Computed values

PET-OMAD-S+D3(BJ) (machine-learned potential) run on Mo1 S3 Se1 W1 (P3m1, No. 156), biaxially strained by -1.5% in the (0001) plane finished: elastic strain energy = 7.411 meV atom⁻¹, ⟨σ∥⟩ (tension positive) = -4.743 GPa
MACE-MPA-0 (machine-learned potential) run on Au1 Pd1 Sn8 (C222, No. 21), +0.8% [010] uniaxial strain finished: volume per atom = 25.4 Å³/atom